DFT results

Q: What does r2SCAN ΔSCF give for an O atom (bonded to 1 W at 1.85 Å and 1 Hf at 1.96 Å with an angle of 126°; 1.5 Å into the orthorhombic Hf0.5Zr0.5O2 from the electrode's outer plane that the polarization points away from) in a stack of W(001)/orthorhombic Hf0.5Zr0.5O2/W(001) stack with 6.0 extra O atoms per nm² (remark: atoms' shifts narrowly missed their lab check; one small model of the interface; the stack has a lower, rebuilt form; the oxide's binding energies are probably too high)?
A: The core-level O 1s binding energy (from the Fermi level, calibrated to one measured line) is 530.11 eV.

Task: estimate the r2SCAN with a full core hole result for an O atom (neighbours Ga at 1.87 Å (which has 4 O), Ga at 1.90 Å (4 O), In at 2.13 Å (5 O); 2.42 Å from the defect) at an O vacancy (charge +2; the missing O was bonded to 3 In and 1 Ga; nearest metals In at 2.2 Å, Ga at 2.4 Å, In at 2.4 Å, In at 2.6 Å and Ga at 3.4 Å) in glassy InGaZnO4 (remark: such values missed their lab check; a learned potential made the glass).
Answer: shift of the onset of the O K-edge absorption (relative to the same atom without the defect) 0.16 eV and shift of the centroid of the O K-edge absorption (relative to the same atom without the defect) -0.35 eV

Q: What does rev-vdW-DF2 give for SiH2CH3(ads) on Co(0001)?
A: The net Bader charge on the adsorbate is 0.16 e, the work function change on adsorption (one adsorbate per 0.85 nm²) is -0.75 eV and the highest harmonic wavenumber of the adsorbate is 3033 cm-1.

Task: estimate the binary-encounter-Bethe (BEB) theory on Hartree-Fock orbitals with an ωB97M-V threshold result for gaseous Ni(MeCp)F (name: fluoro(methylcyclopentadienyl)nickel) (remark: not checked against measurements; its ionization threshold is unsure; Hartree-Fock's electronic state may differ from DFT's).
Answer: peak total electron-impact ionization cross section 15.5 Å² and electron energy at the peak of the ionization cross section 88 eV